Calculations on the etch step (*O)2(*S)SiF + HF(g) + H2O(g) → (*O)2SiF2 + *SH + H2O(g) (HF breaking the Si-S back bond, with H2O as the proton's relay; S in place of one of the site's O neighbours) on α-cristobalite SiO2(101) at a single-silanol coverage of 4.9 groups/nm² (cell area 1.63 nm²) with rev-vdW-DF2//r²SCAN+rVV10 (remark: r2SCAN+rVV10 missed its lab check on barriers) yield an activation energy from the adsorbed state of 0.99 eV, an E(TS) − E(separated reactants) of -0.26 eV, a ΔE‡_rev (adsorbed products → TS) of 0.07 eV and an effective barrier (largest energy rise from an earlier to a later state along the pathway, including desorption) of 1.35 eV.
With r²SCAN+rVV10, we obtain for the etch step (*Si)3SiH + HCl(g) → (*Si)3SiCl + H2(g) (HCl replacing H) on H-terminated Si(111) with one H per top-layer Si atom (1.15 nm² supercell) (remark: this method missed its lab check on barriers) an activation energy from the adsorbed state of 1.32 eV, an energy of the transition state relative to the isolated reactants of 1.20 eV, a barrier for the reverse step, starting from the adsorbed products of 2.10 eV and an overall activation energy with desorption included, taken as the largest climb from any state to a later one of 1.32 eV.